Computed values

gaseous C2F5, name: pentafluoroethyl radical by G0W0@ωB97X-D3(BJ)//ωB97X-D3(BJ) (remark: not checked against measurements) => binding energy of occupied level 20 (counted from the highest, with levels of like energy grouped) 40.9 eV
gaseous Ga(CH2tBu)Cl2, name: dichloro(neopentyl)gallium by G0W0@ωB97X-D3(BJ)//ωB97X-D3(BJ) (remark: not checked against measurements) => binding energy of occupied level 20 (counted from the highest, with levels of like energy grouped) 27.2 eV, binding energy of occupied level 21 (counted from the highest, with levels of like energy grouped) 27.3 eV